[GGA-PBEsol] Ta2S5 (C2/m), P = 2 GPa: a-axis lattice constant = 14.33 Å, b = 4.766 Å, ρ = 5.258 g cm⁻³, mean nearest-neighbor separation = 2.283 Å, minimum first-shell distance around Ta = 2.200 Å, ΔV/V0 = -5.699 %
[GGA-PBEsol] NiRu5Ta2Ti2 (P4mm): a-axis lattice constant = 3.105 Å, c-axis lattice parameter = 14.81 Å, ρ = 11.88 g cm⁻³, mean nearest-neighbor separation = 2.616 Å, minimum first-shell distance around Ni = 2.539 Å, distance from nickel to the furthest atom in its first coordination sphere = 3.105 Å